Computed values

Crystal; Symmetry; Theory; Remark; Result
NaS; F-43m; LDA; doubtful: it includes the strain energy of another functional's geometry; energy relative to the P-62m structure 840.2 meV/atom
Ni1 Pt3 Si4; No. 6; PBE; -; volume 14.6 Å³ per atom